Q: What does rigid-ion Morse (force field) give for Ca₂ZrTiO₆ (P4/mmm, #123)?
A: The lowest optical phonon at the zone centre (negative if imaginary) is -36.32 cm⁻¹.

Task: estimate the r²SCAN result for AuIn (Cmmm, #65) (at 6 GPa) (remark: doubtful).
Answer: mean Fermi velocity 13.87 10⁵ m/s